DFT-HSE06 run on BaRhCoAs2 (space group #119) finished: calculated bandgap energy = 0.00 eV
DFT-HSE06 run on Cs2PbBr4 (space group #12), +1% biaxial strain in the (010) plane finished: calculated smallest direct gap = 3.947 eV
DFT-HSE06 run on CsGaGeSeS3 (space group #1) finished: calculated bandgap energy = 2.58 eV
MS-PBEl run on Na2AcYS4 (space group P2/m), at 4.5 GPa finished: volume per atom = 23.3 Å^3/atom
DFT-PBEsol run on Ba3SrCo2Pd2N2 (space group Fmmm) (remark: doubtful: the cell and its end members may not have kept one structure) finished: formation energy referenced to the P4/mmm phases of Sr2CoPdN and Ba2CoPdN = 8.570 meV per atom
DFT-r2SCAN run on Zn2CdHgS3Se (space group #38), +1.5% biaxial strain in the (100) plane finished: lowest zone-center optical phonon frequency (negative if imaginary) = 28.44 cm-1
DFT-PBEsol run on HfZn2Ga (space group #22) finished: volume per atom = 16.3 Å^3/atom
ωB97X run on Ba2La4S5O3 (space group Cm) (remark: doubtful: it includes the strain energy of another functional's geometry) finished: formation energy referenced to the Fd-3m phases of BaLa2O4 and BaLa2S4 = 37.74 meV per atom